Calculated properties

We ran rev-vdW-DF2 on cyclo[C(C)CCC(C)CHCH] adsorbed on Ru(10-15) and found that its minimum adsorbate–surface C–Ru distance is 2.04 Å and its longest intra-adsorbate C-C bond length is 1.48 Å.